DFT results

- Cu(111) surface carrying 1.5 adsorbed nitrogen atoms per nm², with no termination before adsorption, removal of one surface atom as Cu(g), 0.66 nm² slab cell: rev-vdW-DF2//r2SCAN+rVV10 (remark: not checked against measurements; an upper bound) removal energy (at the easiest site found, with any ligands taken from the surface) 4.27 eV
- Ag(111) surface carrying 13.9 adsorbed chlorine atoms per nm², with no termination before adsorption, removal of one surface atom as Ag(g), 0.86 nm² slab cell: RPBE//r2SCAN+rVV10 (remark: not checked against measurements; a rebuilt layer, which a real surface needn't reach; an upper bound) removal energy (at the easiest site found, with any ligands taken from the surface) 2.23 eV
- W(110) surface carrying 28.3 adsorbed oxygen atoms per nm², with no termination before adsorption, removal of one surface atom as WO2(g), 0.85 nm² slab cell: RPBE//r2SCAN+rVV10 (remark: not checked against measurements; a rebuilt layer, which a real surface needn't reach; an upper bound) removal energy (at the easiest site found, with any ligands taken from the surface) 5.87 eV
- restructured, hydroxylated h-La2O3(0001) surface bearing OH, after uptake of 0.8 HF molecules per nm², removal of one surface atom as H2O(g), 1.20 nm² slab cell: r2SCAN+rVV10 (remark: not checked against measurements; a rebuilt layer, which a real surface needn't reach; an upper bound) removal energy (at the easiest site found, with any ligands taken from the surface) 1.49 eV
- Al(110) surface carrying 8.9 adsorbed chlorine atoms per nm², with no termination before adsorption, removal of one surface atom as AlCl3(g), 0.90 nm² slab cell: r2SCAN+rVV10 (remark: not checked against measurements; a rebuilt layer, which a real surface needn't reach; an upper bound) removal energy (at the easiest site found, with any ligands taken from the surface) 1.44 eV
- reconstructed fluorinated rutile TiO2(110) surface with terminal and bridging F, after adsorption of 7.0 HF/nm², removal of one surface atom as H2O(g), 1.15 nm² slab cell: HSE06//r2SCAN+rVV10 (remark: not checked against measurements; a rebuilt layer, which a real surface needn't reach; an upper bound; sensitive to the slab's thickness) removal energy (at the easiest site found, with any ligands taken from the surface) 0.98 eV
- Si(111), with one H on each top Si atom, after replacing 0.9 H per nm² by F, removal of one surface atom as SiF(g), 1.15 nm² cell: RPBE//r2SCAN+rVV10 (remark: not checked against measurements; an upper bound) removal energy (at the easiest site found, with any ligands taken from the surface) 5.23 eV
- initially bare Si0.5Ge0.5(100), with buckled dimers (p(2×2)), after adsorbing 3.3 F per nm², removal of one surface atom as GeF4(g), 1.23 nm² slab cell: r2SCAN+rVV10 (remark: not checked against measurements; an upper bound; one random arrangement of the alloy) removal energy (at the easiest site found, with any ligands taken from the surface) 7.97 eV
- fluorinated bixbyite In2O3(111), with 3.4 bridging F per nm², after replacing 1.7 O per nm² by 2 F each, removal of one surface atom as InF3(g), 1.78 nm² cell: RPBE//r2SCAN+rVV10 (remark: not checked against measurements; an upper bound) removal energy (at the easiest site found, with any ligands taken from the surface) 3.04 eV
- hydroxylated MgO(111), with 13.1 bridging OH per nm², after adsorbing 4.4 HF per nm², removal of one surface atom as H2O(g), 0.92 nm² cell: HSE06//r2SCAN+rVV10 (remark: not checked against measurements; a rebuilt layer, which a real surface needn't reach; an upper bound) removal energy (at the easiest site found, with any ligands taken from the surface) 0.67 eV
- Mo(100) surface carrying 15.2 adsorbed nitrogen atoms per nm², with no termination before adsorption, removal of one surface atom as Mo(g), 0.79 nm² slab cell: r2SCAN+rVV10 (remark: not checked against measurements; a rebuilt layer, which a real surface needn't reach; an upper bound; r2SCAN+rVV10's magnetism here may be an artefact) removal energy (at the easiest site found, with any ligands taken from the surface) 5.81 eV
- restructured a-Al2O3 with F after adsorption of 5.4 HF molecules per nm², removal of one surface atom as AlF3(g), 1.11 nm² slab cell: HSE06//r2SCAN+rVV10 (remark: not checked against measurements; a rebuilt layer, which a real surface needn't reach; an upper bound; one patch of a glass that a learned potential made) removal energy (at the easiest site found, with any ligands taken from the surface) 2.96 eV